{"formula": "Al3W2", "sg": "I4/mmm, tetragonal", "xc": "LDA", "bulk modulus [GPa]": 173}